Computed values

According to HISS, Ga₂AlB₂N₅ [#160] has a theoretical band gap of 4.78 eV.